Calculated properties

crystal	space group	case	theory	length of the most stretched Ca–O bond at 0% shear strain [Å]	length of the most stretched Ca–O bond at 1.4% shear strain [Å]	length of the most stretched Ca–O bond at 3.5% shear strain [Å]	length of the most stretched Ca–O bond at 7% shear strain [Å]	length of the most stretched Ca–O bond at 10.5% shear strain [Å]
quicklime	Fm-3m, #225	pure shear stress on the (110) plane in the [1-10] direction	r2SCAN	2.396	2.413	2.441	2.492	2.549